First-principles data

formula & symmetry & case & functional & result \\
\hline
GeO$_4$Si & Pmn2$_1$ & - & MACE-MPA-0 (machine-learned potential) & V/N 9 A^3/atom \\
Cs2SeBr6 & Fm-3m & +1% biaxial strain in the (001) plane & PBEsol & elastic strain energy 0.378 meV per atom; mean biaxial stress (tension positive) 0.172 GPa \\